V3Mn2ReCo3Pt3 (space group P-1) by PBEsol+DMFT → calculated band gap 0.00 eV
Al2GeMgO6 (space group C2/c, monoclinic) by HSE06 → calculated band gap 4.59 eV
AlTi3 (space group P6_3/mmc, hexagonal), (10-11) face, 6.7 Å film by HSE06 → calculated band gap 0.00 eV; vs measured: bulk AlTi3 (P63/mmc): band gap = 0 eV (metallic, no gap)
Hg2S3SeZn2 (space group Cm, monoclinic) by HSE06 → calculated band gap 1.37 eV
Co16CuNi3Ti4 (space group P-43m, cubic) by PBEsol+DMFT → calculated band gap 0.00 eV
tetragonal BaMoO4, (0 0 1) face, 9.5 Å film by PBEsol → calculated band gap 3.94 eV; vs measured: bulk BaMoO4 (scheelite, I41/a): optical gap = 4.5 eV (powder, ball-milled 5 h at 500 rpm, crystallite size 24 nm, UV-Vis absorption)
AgCuSr (space group I-4m2, tetragonal) by PBEsol → calculated band gap 0.00 eV
Al2Ir2La (space group P4/nmm, tetragonal), (1 0 0) face, 8.5 Å film by HSE06 → calculated band gap 0.00 eV
Ge3Si (space group Pmm2, orthorhombic) by mBEEF → calculated band gap 0.53 eV
K2O (space group P-3m1, trigonal) by WC → calculated band gap 0.45 eV
CoP2W (space group P6_3/mmc, hexagonal) by optB86b-vdW → calculated band gap 0.00 eV
RbMgAgTe2 (space group I-4m2), (100) surface, 6.7 Å film by r2SCAN → calculated band gap 0.99 eV